crystal	case	method	remark	distance from O to its nearest bonded Hf neighbour [Å]	length of the longest oxygen–hafnium bond [Å]	r(O_surf–Ta_ads) [Å]
bare, unpassivated (-111) surface of the monoclinic polymorph of HfO2	surface O atom (bonded to 3 Hf, and to Ta of the adsorbate; 1.0 Å below the adsorbate-free surface's top heavy atom; one of 2 alike) beside reacted TaF5 (split into F4Ta (on Hf and O) and F (on Hf)), coverage 0.76 per nm²	r²SCAN+rVV10	other products may be lower	2.11	2.20	2.54